First-principles data

compound & case & theory & remark & transition-state energy (relative to the separated reactants) [eV] \\
\hline
a-SiO$_2$ (4.1 OH/nm²) & reaction [C2H3O2]* + Ru(cymene)(chd) → [C2H3O2]Ru(cymene)* + chd (Ru(cymene)(chd) = (1,3-cyclohexadiene)(p-cymene)ruthenium) at a full inhibitor layer of acetic acid (bound by AcOH + OH* → C2H3O2* + H2O; 3.4 per nm²), A = 1.45 nm² per cell & rev-vdW-DF2//r2SCAN+rVV10 & not checked against measurements; from a constrained structure, not a true saddle; one patch of a glass that a learned potential made; the products lie above the transition state; the slab has a lower form & 2.22 \\